Simulation summary

With r²SCAN, we obtain for Mg2Ag5Zn2 (P-6m2) a silver 4d occupation number per atom of 9.9, a barycentre of the filled part of the Ag 4d band referenced to the Fermi energy of -5.21 eV, a zinc 3d occupation number per atom of 10 and a barycentre of the filled part of the Zn 3d band referenced to the Fermi energy of -7.57 eV.